DFT results

Compound & Space group & System & Method & Remark & Result \\
\hline
SrMgZnF6 & P-31c & F vacancy & DD-RSH-CAM & - & (+1/0) thermodynamic transition level above the valence band edge 9.51 eV; (+1/0) thermodynamic transition level below the conduction band edge 3.08 eV; (0/−1) thermodynamic transition level above the valence band edge 9.80 eV; (0/−1) thermodynamic transition level below the conduction band edge 2.79 eV \\
Cu2TiTe3 & C2/m, #12 & Cu(Ti) & r²SCAN with HSE06 band edges & further charges may be stable & unpaired electron count at charge -2 1 \\
P4ON6 & Pnnm & C on O's site & r²SCAN with HSE06 band edges & - & FWHM at room temperature of the luminescence from electron capture by a centre of charge 0 0.76 eV \\
TaOI2 & C2/m, #12 & V(O) & r²SCAN+rVV10 with HSE06 band edges & - & unpaired electron count at charge +2 0.00; unpaired electron count at charge +1 1 \\
Zn0.875Mg0.125GeO3 & R-3 & random alloy & HSE06 & - & calculated E_g^SOC 4.56 eV; calculated smallest direct gap 4.82 eV; calculated band gap bowing parameter 0.46 eV \\
nickel ultraphosphate(100) & P21/c, #14 & terminated by O over P, from the bulk band edges & HSE06 & - & electron affinity (EA) 3.42 eV \\
Ba2LaTaO6(001) & P21/c, #14 & terminated by O over 2 Ba, from the bulk band edges & r2SCAN & - & electron affinity (EA) -0.11 eV \\
GdZnGa(10-10) & P63/mmc, #194 & terminated by half a plane of Gd over ZnGa & r2SCAN & - & local magnetic moment of the topmost Gd atoms 7.18 Bohr magnetons \\
Y5Ir2(100) & C2/c, #15 & terminated by Y over Ir & r2SCAN & - & direction-averaged surface stress (tensile positive) 0.9 N/m \\
copper aluminum disulfide & P-4m2, #115 & N(S) & r²SCAN with HSE06 band edges & further charges may be stable & zero-phonon line for electron capture in charge state 0 1.93 eV; E_rel (e⁻ capture at q = 0) 0.18 eV; mean phonon energy E_ph for capture of an electron by the 0 charge state 56 meV; lower bound on the Huang–Rhys factor S for electron capture in charge state 0 3.2; configuration-coordinate crossing-point barrier for electron capture by the 0 charge state 4.29 eV; peak emission energy E_em for electron capture at charge 0 (if radiative) 1.75 eV \\
Y3CuGeS7 & P63, #173 & V(Y), defect formation energy minimized over growth conditions & r²SCAN with HSE06 band edges & further charges may be stable & formation energy ΔE_f with the Fermi level at the center of the bandgap 1.02 eV \\
BaSrSeS(10-14) & R3m, #160 & terminated by BaSrSeS over BaSrSeS & r²SCAN+rVV10 & - & γ_avg 0.48 J m⁻²; directionally averaged mean tensile surface stress f 0.8 N/m \\
Sr5Ga6O14 & P21/c, #14 & N(O), crystallographic site 4e, x/a = 0.34, y/b = 0.24, z/c = 0.64 & r²SCAN with HSE06 band edges & - & (+3/+2) thermodynamic transition level above the valence band edge 0.41 eV; (+3/+2) thermodynamic transition level below the conduction band edge 4.36 eV; (0/−1) thermodynamic transition level above the valence band edge 2.58 eV; (0/−1) thermodynamic transition level below the conduction band edge 2.19 eV \\
P2Te2O9 & Cc, #9 & C(O), Wyckoff site 4a, x = 0.07, y = 0.09, z = 0.17 & r²SCAN with HSE06 band edges & further charges may be stable & FWHM at room temperature of the luminescence from electron capture by a centre of charge 0 0.71 eV \\
calcium diantimonide(001) & P21/m, #11 & terminated by Sb over Ca & r²SCAN+rVV10 & - & direction-averaged surface stress (tensile positive) -1.1 N/m \\
CdGaSbS & R3m, #160 & In(Cd) & HSE06 & - & (+1/0) thermodynamic transition level above the valence band edge 0.90 eV; (+1/0) thermodynamic transition level below the conduction band edge 0.01 eV \\